First-principles data

When the Pt–Zn complex (Pt_Si–Zn_Si) in elemental silicon (Si) (total spin moment of 0 μB in the 0 charge state and 1 μB in the -1 charge state) is calculated with DD-r2SCAN (remark: such values missed their lab check), the vertical emission energy if radiative (electron capture at charge 0) is 0.12 eV, the vertical photoionization energy (electron release from charge -1) is 0.38 eV, the vertical emission energy if radiative (hole capture at charge -1) is 0.76 eV and the vertical photoionization energy (hole release from charge 0) is 1.02 eV.
We ran HSE06 hybrid DFT on a P atom occupying an O lattice site (P_O) in m-hafnium(IV) oxide (3-fold Hf-coordinated O site, mean distance 2.08 Å, total magnetic moment 0 μB for q = +1 and 1 μB for q = 0) (remark: it has rearranged away from the named sites; a lower electronic state was found; one charge is never the lowest (negative U); such energies were too low in their lab check) and found that its vertical emission energy if radiative (electron capture at charge +1) is 0.23 eV and its vertical photoionization energy (electron release from charge 0) is 4.16 eV.
When substitutional Au (Au_Ge) in germanium (Ge) (total spin moment of 1 μB in the 0 charge state and 0 μB in the -1 charge state) is calculated with r2SCAN meta-GGA (remark: the spin is unsure; depends on the cell's size; such energies were too low in their lab check), the vertical emission energy if radiative (electron capture at charge 0) is 0.21 eV, the vertical photoionization energy (electron release from charge -1) is 0.28 eV, the vertical emission energy if radiative (hole capture at charge -1) is 0.16 eV and the vertical photoionization energy (hole release from charge 0) is 0.24 eV.
We ran r2SCAN meta-GGA on a Si vacancy (V_Si) in quartz (silicon(IV) oxide) (P3221) (spin magnetic moments of 1 and 0 μB in charge states -3 and -4, respectively, metastable in charge state -3) (remark: an unsure charge correction; less sure for a partly filled level; such energies were too low in their lab check) and found that its vertical emission energy if radiative (electron capture at charge -3) is 1.52 eV, its vertical photoionization energy (electron release from charge -4) is 3.03 eV, its vertical emission energy if radiative (hole capture at charge -4) is 3.58 eV and its vertical photoionization energy (hole release from charge -3) is 5.09 eV.
When a Bi atom occupying a Si lattice site (Bi_Si) in β-trisilicon tetranitride (P63/m) (spin magnetic moments of 1 and 0 μB in charge states 0 and -1, respectively, metastable in charge state 0) is calculated with DD-r2SCAN (remark: it has rearranged away from the named sites; one charge is never the lowest (negative U); such values missed their lab check), the vertical emission energy if radiative (electron capture at charge 0) is 3.57 eV, the vertical photoionization energy (electron release from charge -1) is 5.53 eV, the vertical emission energy if radiative (hole capture at charge -1) is 1.42 eV and the vertical photoionization energy (hole release from charge 0) is 3.38 eV.
When a B atom occupying a C lattice site (B_C) in 4H-carborundum (quasi-cubic C site, spin moment 1 μB in charge state 0 and 0 μB in charge state -1) is calculated with HSE06 hybrid DFT (remark: such energies were too low in their lab check), the vertical emission energy if radiative (electron capture at charge 0) is 2.12 eV, the vertical photoionization energy (electron release from charge -1) is 2.88 eV, the vertical emission energy if radiative (hole capture at charge -1) is 0.26 eV and the vertical photoionization energy (hole release from charge 0) is 1.02 eV.
We ran HISS on a Li atom occupying a Ga lattice site (Li_Ga) in monoclinic gallium sesquioxide (4-fold O-coordinated Ga site, mean distance 1.84 Å, total magnetic moment 2 μB for q = 0 and 1 μB for q = -1) (remark: the host also self-traps holes; such values missed their lab check) and found that its vertical emission energy if radiative (hole capture at charge -1) is 0.61 eV and its vertical photoionization energy (hole release from charge 0) is 3.45 eV.
We ran r2SCAN meta-GGA on a W atom occupying a Hf lattice site (W_Hf) in ordered Hf0.5Zr0.5O2 (Pc) (total spin moment of 0 μB in the +2 charge state and 1 μB in the +1 charge state) (remark: such energies were too low in their lab check) and found that its vertical emission energy if radiative (electron capture at charge +2) is 1.16 eV and its vertical photoionization energy (electron release from charge +1) is 2.89 eV.